At the PBEsol level, Pd<sub>2</sub>W (space group Immm) shows an aggregate shear-wave velocity V<sub>S</sub> of 2.851 km/s and a Θ<sub>D</sub> (elastic) of 388.1 K.
At the SevenNet-l3i5 (machine-learned potential) level, BaIn<sub>4</sub>Pt<sub>2</sub>Sr (space group P-1) shows an aggregate shear-wave velocity V<sub>S</sub> of 1.215 km/s and a Θ<sub>D</sub> (elastic) of 136.6 K.
According to MACE-MPA-0 (machine-learned potential), CsRb<sub>2</sub>S<sub>2</sub>Se<sub>2</sub>Ta (space group Fmm2) has an aggregate shear-wave velocity V<sub>S</sub> of 1.226 km/s and a Θ<sub>D</sub> (elastic) of 122.8 K.
At the PET-OMat-S (machine-learned potential) level, Cu<sub>8</sub>GaIn<sub>3</sub>Sc<sub>2</sub>Ti<sub>2</sub> (space group I4/mmm) shows an aggregate shear-wave velocity V<sub>S</sub> of 1.658 km/s and a Θ<sub>D</sub> (elastic) of 220.6 K.
According to r2SCAN, Fe<sub>4</sub>Ta<sub>4</sub>TiV<sub>3</sub> (space group P2/m) has an aggregate shear-wave velocity V<sub>S</sub> of 2.780 km/s and a Θ<sub>D</sub> (elastic) of 386.4 K.
At the PET-MAD-S 1.6 (machine-learned potential) level, Au<sub>4</sub>BiSbSr<sub>4</sub> (space group P4/m) shows an aggregate shear-wave velocity V<sub>S</sub> of 1.353 km/s and a Θ<sub>D</sub> (elastic) of 148.5 K.
At the PET-OMAD-S (machine-learned potential) level, Cu<sub>2</sub>Se<sub>2</sub>SiTe<sub>2</sub>Zn (space group P1) shows an aggregate shear-wave velocity V<sub>S</sub> of 2.162 km/s and a Θ<sub>D</sub> (elastic) of 252.2 K.
At the r2SCAN level, CrNb<sub>2</sub>V (space group C2) shows an aggregate shear-wave velocity V<sub>S</sub> of 2.364 km/s and a Θ<sub>D</sub> (elastic) of 321.1 K.
At the MACE-MPA-0 (machine-learned potential) level, PtCoNiCu3 (space group Cm) shows an aggregate shear-wave velocity V<sub>S</sub> of 2.325 km/s and a Θ<sub>D</sub> (elastic) of 335.5 K.
At the EAM (force field) level, Ta<sub>3</sub>W<sub>5</sub> (space group R32) shows an aggregate shear-wave velocity V<sub>S</sub> of 2.344 km/s and a Θ<sub>D</sub> (elastic) of 301.7 K.
At the PET-OMat-S (machine-learned potential) level, Cu<sub>3</sub>Eu<sub>2</sub>Ga<sub>4</sub>Zn (space group Cm) shows an aggregate shear-wave velocity V<sub>S</sub> of 1.875 km/s and a Θ<sub>D</sub> (elastic) of 235.5 K.
According to PBEsol, As<sub>3</sub>CdIn<sub>2</sub>PSn (space group Cm) has an aggregate shear-wave velocity V<sub>S</sub> of 2.205 km/s and a Θ<sub>D</sub> (elastic) of 243.3 K.
At the MACE-MPA-0 (machine-learned potential) level, Al<sub>3</sub>InN<sub>4</sub>O<sub>4</sub>Zn<sub>4</sub> (space group P1) shows an aggregate shear-wave velocity V<sub>S</sub> of 3.667 km/s and a Θ<sub>D</sub> (elastic) of 532.2 K.
According to MACE-MPA-0 (machine-learned potential), HfOZr<sub>2</sub> (space group C2) has an aggregate shear-wave velocity V<sub>S</sub> of 2.734 km/s and a Θ<sub>D</sub> (elastic) of 348.4 K.
According to SevenNet-l3i5+D3(BJ) (machine-learned potential), Cu2CdSiTe3S (space group Pc) has an aggregate shear-wave velocity V<sub>S</sub> of 1.696 km/s and a Θ<sub>D</sub> (elastic) of 194.6 K.
According to PET-MAD-S 1.6 (machine-learned potential), AuCa<sub>6</sub>CuPt (space group P312) has an aggregate shear-wave velocity V<sub>S</sub> of 1.735 km/s and a Θ<sub>D</sub> (elastic) of 180.7 K.
At the PBEsol level, GaInSSe (space group Pmn2<sub>1</sub>) shows an aggregate shear-wave velocity V<sub>S</sub> of 2.094 km/s and a Θ<sub>D</sub> (elastic) of 244.3 K.
According to MACE-MPA-0 (machine-learned potential), AgAl<sub>15</sub>Co<sub>3</sub>Ni<sub>2</sub> (space group Cm) has an aggregate shear-wave velocity V<sub>S</sub> of 2.987 km/s and a Θ<sub>D</sub> (elastic) of 408.8 K.
According to PET-OMat-S (machine-learned potential), Ag<sub>2</sub>Ga<sub>6</sub>La<sub>4</sub>PdPt<sub>7</sub> (space group I-42m) has an aggregate shear-wave velocity V<sub>S</sub> of 1.399 km/s and a Θ<sub>D</sub> (elastic) of 173.3 K.
According to PBEsol, BeCd<sub>2</sub>O<sub>3</sub> (space group Cmc2<sub>1</sub>) has an aggregate shear-wave velocity V<sub>S</sub> of 2.474 km/s and a Θ<sub>D</sub> (elastic) of 362.7 K.
According to SevenNet-l3i5 (machine-learned potential), Fe2Si8As3P5 (space group P1) has an aggregate shear-wave velocity V<sub>S</sub> of 3.257 km/s and a Θ<sub>D</sub> (elastic) of 423.5 K.
At the PET-OMAD-S+D3(BJ) (machine-learned potential) level, Ba<sub>2</sub>Bi<sub>3</sub>Li<sub>8</sub>Sb (space group Pm) shows an aggregate shear-wave velocity V<sub>S</sub> of 2.046 km/s and a Θ<sub>D</sub> (elastic) of 235.8 K.
According to PET-OMat-S (machine-learned potential), HfZrPt12Ag2 (space group I4/mmm) has an aggregate shear-wave velocity V<sub>S</sub> of 1.997 km/s and a Θ<sub>D</sub> (elastic) of 263.8 K.
At the r2SCAN level, Zr6RuInSi (space group P-6) shows an aggregate shear-wave velocity V<sub>S</sub> of 2.638 km/s and a Θ<sub>D</sub> (elastic) of 319.1 K.